Calculations on the band of the bend of CH bonded to two C and Hf (mixed with the C-C stretch of CH bonded to two C and Hf; the 3rd highest in wavenumber of 6 such; 4 modes per cell) at the reacting site before the step O-Hf(C5H5)2Cl* + H2O → O-Hf(C5H5)2(OH)* + HCl (earlier: HfCp2Cl2 binds at O-H and loses Cl as HCl) on α-cristobalite SiO₂(101) surface with 4.9 single silanol groups per nm² (computational cell 1.6 nm² in area) with rev-vdW-DF2 (remark: not checked against measurements) yield an absolute IR intensity A per cell (E-field perpendicular to the surface) of 2.1 km/mol.
With PBEsol, we obtain for the band of the Si-H stretch of SiH bonded to three Si (one mode per cell) at the reacting site after the step SnH4(g) → SnH3* + H* (at neighbouring atoms of two dimers in one row (bare Si and bare Ge)) on clean Si(001)-2×1 (2.4 nm² cell) (remark: not checked against measurements; the product may have lower forms; rough, from few k-points) an in-plane IR intensity per cell (x + y) of 18 km/mol.